Simulation summary

DFT-r2SCAN run on a-GaZnO (Ga:Zn = 5:1), Zn atom (bonded to 3 O; 3.92 Å from the defect) at an O vacancy holding one H (charge +1; as H on metal; the missing O was bonded to 3 Ga; nearest metals Ga at 1.7 Å, Ga at 1.8 Å, Ga at 2.6 Å, Ga at 3.3 Å and Ga at 3.4 Å) (remark: not checked against measurements; a learned potential made the glass; includes a lasting rearrangement of the glass; without the cell's charged background, about 0.2 eV higher per unit of positive charge; with the core hole its sign may differ) finished: Zn 1s BE shift (initial state only) vs. mean Zn BE of the defect-free film = 0.25 eV, Zn 1s binding energy shift in the initial-state approximation, relative to the same atom without the defect = 0.05 eV
HSE06 ΔSCF on r2SCAN geometries run on zircon-type hafnium silicate, defect pair of antisite Si on the Hf sublattice and substitutional N on the O site, charge -1, atom: N with 2 Si at 1.67 to 1.71 Å and 1 Hf at 2.23 Å, part of the defect (remark: such values missed their lab check) finished: N 1s core-level binding energy shift relative to substitutional N on the O site in charge state -1 = 0.91 eV
DFT-PBEsol run on tungsten substituted for scandium at the coincidence-site-lattice (CSL) interface of Al3Sc(111) and Ti(0001), area per solute 0.87 nm², surface cell ratio 1:4, relative rotation 0°, residual Ti strain -1.6% / -1.6% (remark: the same calculation in r2SCAN missed its lab check; an idealized interface, with no sites tried inside the Ti; the conductor would break within itself first) finished: Rice-Wang change in work of separation per solute atom, solute on the Al3Sc fracture surface (negative if embrittling) = 0.07 eV
PBEsol on r2SCAN+rVV10 geometries run on short-circuited TiN(111)/wz-Al0.67Sc0.33N(0001)/TiN(111) heterostructure with each electrode terminated by its Ti plane, 8 cation planes thick, ordered alloy with zigzag chains of the rarer cation, rock-salt TiN strained to fit the film, abrupt single-domain model, with Nb in place of the metal of the electrode's first plane at its top interface, at the bottom electrode (remark: the same calculation in r2SCAN+rVV10 missed its lab check; the electrode is strained by up to 5.6%; includes any change in the interface's bonding) finished: change in electron Schottky barrier height on polarization reversal (P away from minus toward the electrode) = -0.96 eV
r2SCAN+rVV10 run on shorted FeCAP made of (001)-oriented Pca21 Hf0.5Zr0.5O2 and (111)-oriented, nitrogen-terminated TiN electrodes, single-domain ordered alloy with 8 cation layers, abrupt contacts to rock-salt TiN strained to the film's lattice, zero of polarization at cubic fluorite, polarized away from the top contact, where 1/2 H is added per outermost cation (remark: not checked against measurements; an electrode reconstructed) finished: E_z in the film (+z along the out-of-plane polarization) = 13.2 MV/cm
r2SCAN + transition-state theory run on oxygen vacancy in amorphous In–Zn–O (In:Zn = 1:5), N = 150 atoms, sample 4 (remark: a learned potential made the glass; not checked against measurements) finished: log10 D_0 (cm²/s), q = +2, 100–400 °C = -1.4
r2SCAN with semicore states run on a-InGaO (In:Ga = 2:1), In atom (bonded to 6 O at 2.09 to 2.27 Å), sample 4, generated by quenching, no defect introduced (remark: such values missed their lab check, which had only other elements; a learned potential made the glass) finished: ¹¹⁵In nuclear quadrupole coupling constant (C_Q) = 225 MHz
DD-PBE0 on HSE06 geometries run on GaN (gallium nitride), defect pair of a N vacancy and substitutional Sc on the Ga site, charge -1, spin 1, about Cs symmetry, nucleus: Ga with 4 N at 1.94 to 1.95 Å, 5.08 Å from the atom with the most spin (remark: the ground state is unsure; the isotropic part lacks core polarization) finished: A_iso(⁶⁹Ga) = 40.0 MHz, dipolar hyperfine coupling T(⁶⁹Ga) (A∥ = A_iso + 2T) = 2.47 MHz
r2SCAN on HSE06 geometries run on rutile (titanium dioxide), defect pair of substitutional Ga on the Ti site and substitutional Ga on the Ti site, charge -1, spin 1/2, about C2 symmetry, nucleus: Ti with 6 O at 1.92 to 2.01 Å, 4.53 Å from the atom with the most spin, mean of 2 alike (remark: this charge is never the stable one; in a test radical the isotropic part was over 25% off the all-electron value) finished: A_iso(⁴⁷Ti) = -0.33 MHz, A_dip(⁴⁷Ti) (A∥ = A_iso + 2A_dip) = -0.12 MHz
r2SCAN+rVV10 run on atomic N adsorbed on Ge(110), with one H on each top Ge atom, areal density of adsorbates: 0.74 nm⁻² (remark: at best metastable, as a reacted form is lower in r2SCAN+rVV10; a bond of the surface opens) finished: surface preparation energy (distortion to the adsorption geometry) = 3.07 eV, adsorbate-slab interaction energy, excluding deformation energies = -5.94 eV, adsorption energy contribution from nonlocal vdW correlation = -0.09 eV, ΔZPE of adsorption = 0.10 eV, highest harmonic wavenumber of the adsorbate = 777 cm⁻¹
DFT-r2SCAN run on bcc W Σ9 (114)[1-10] symmetrical tilt grain boundary containing Ru, 1.17 at/nm² of solute (remark: this method missed its lab check) finished: solute segregation energy from its most stable site in bulk W to the most favourable segregation site (negative for exothermic segregation) = -1.51 eV
DFT-r2SCAN run on Ta2AlC in P63/mmc, hexagonal, vacancy-mediated migration of Sb, substitutional on the Al site, paired with V_Al finished: m_Sb, lowest-energy state = 0 μB, defect relaxation volume in the ground state = 2.7 Å^3, shortest Sb-Ta distance in the lowest-energy state = 2.80 Å, shortest Sb-Al distance in the lowest-energy state = 3.08 Å
BEEF-vdW on rescaled rev-vdW-DF2 geometries run on subsurface interstitial N under the Sc-terminated ScSi(010) surface, axes c < a < b, the most weakly bound atom of an adsorbed layer of 5.2 N atoms/nm² (3 per cell), with the others left on the surface, most stable site up to 2.15 Å deep (remark: the same calculation in rev-vdW-DF2 missed its lab check on pure metals) finished: energy with respect to surface-adsorbed N = 0.60 eV
optB88-vdW//rev-vdW-DF2 run on dissociation of adsorbed H2 into 2 H adatoms on Mo(321) with CO preadsorbed at 9.0 nm⁻², surface cell area 1.11 nm² (remark: the same calculation in rev-vdW-DF2 missed its lab check on clean surfaces' barriers; the layer has a lower arrangement that the search missed; the search may have missed a lower arrangement of the layer) finished: energy barrier for the surface reaction from the adsorbed initial state = 0.40 eV, energy of the activated complex relative to the reactant in the gas phase = 0.14 eV, ΔE_TS relative to the clean surface (gas-phase reference for both) = 0.49 eV
DFT-r2SCAN run on a-InGaO (In:Ga = 1:2), O atom (bonded to 4 In; 2.63 Å from the defect) at interstitial H (charge -1; as a hydroxyl; nearest metals Ga at 2.5 Å, Ga at 2.6 Å, In at 2.7 Å, In at 3.2 Å and Ga at 3.2 Å) (remark: such values missed their lab check; a learned potential made the glass; metals trap two of the electrons, and in HSE06 such forms are almost never as stable as charge +1) finished: ¹⁷O quadrupole coupling C_Q (eQV_zz/h) = -3.15 MHz, asymmetry parameter η of the electric field gradient tensor = 0.55
DFT-r2SCAN run on V_O+H complex in a-SnZnO with Sn:Zn = 2:1 (remark: a learned potential made the glass; not checked against measurements) finished: standard deviation of the easiest single hop's barrier height over sites, for H hopping from metal to metal in charge state +1 = 0.45 eV